Simulation summary

Crystal	Symmetry	Method	Energy difference E(lowest other structure found) − E(crystal) [meV atom⁻¹]
PdLi₂H₃	Immm	a search for other structures (r²SCAN, from learned potentials' guesses)	-5